Formula & Space group & System & Method & Remark & Computed E$_{g}$^dir [eV] & lab value \\
\hline
AsSe$_3$Tl & P2$_1$, No. 4 & (1 0 0) surface plane, film thickness 19.1 Å & hybrid DFT (HSE06) & - & 1.496 & - \\
Ge6SnTe8 & R-3 & sheet, 2 layers & hybrid DFT (HSE06) & - & 0.682 & - \\
monoclinic AgNCO & P2$_{1}$/m & freestanding sheet, 1 monolayer & HSE06+D3 & - & 5.127 & - \\
wurtzite cadmium(II) oxide & - & - & HISS & - & 1.875 & CdO (cubic, Fm-3m): smallest direct gap 2.27 eV \\
rhombohedral KTlCl$_{2}$(11$\bar{2}$0) & R3m & slab thickness = 8.7 Å & hybrid DFT (HSE06) & - & 4.865 & - \\
monoclinic La$_{2}$NSeF(1 1 0) & C2/m & slab thickness = 11.4 Å & hybrid DFT (HSE06) & - & 3.077 & - \\
monoclinic LiInSi$_{2}$O$_{6}$(0 0 1) & C2/c & slab thickness = 5.1 Å & HSE12 & - & 3.476 & - \\
monoclinic Ca$_{3}$Ga$_{2}$Ge$_{4}$(0 1 0) & C2/m & slab thickness = 4.1 Å & HISS & - & 0.360 & - \\
orthorhombic Ba$_{3}$SiI$_{2}$(0 1 0) & Fddd & slab thickness = 6.9 Å & DFT (r2SCAN) & - & 0.655 & - \\
tetragonal Cu$_{2}$AlBSe$_{4}$ & I$\bar{4}$ & - & HISS+SOC & - & 3.020 & - \\
monoclinic SrGeN$_{2}$(0 0 1) & P2$_{1}$/c & slab thickness = 13.1 Å & optB88-vdW & - & 1.527 & - \\
Ga4TeSeS2 & Pm & sheet, 1 layer & evGW0@PBEsol & - & 3.081 & - \\
BeCN$_{2}$ & - & (100) thin film, thickness ≈ 9 Å, indices referred to the ordered cell, Ge substituted for the outermost C & GW (G0W0 from r2SCAN) & - & 2.867 & - \\
rhombohedral InGa$_{3}$AsSb$_{3}$(11$\bar{2}$0) & R3m & slab thickness = 4.3 Å & hybrid DFT (HSE06) & - & 1.942 & - \\
Fr$_{2}$SnI$_{4}$ & - & (100) thin film, thickness ≈ 9 Å, indices referred to the ordered cell, Cl substituted for the outermost I & HISS & - & 2.055 & - \\
trigonal Sc$_{3}$HfC$_{2}$Sb$_{2}$(11$\bar{2}$0) & P3m1 & slab thickness = 6.7 Å & hybrid DFT (HSE06) & doubtful: the gap is so narrow that the bands may be crossed or inverted & 0.262 & - \\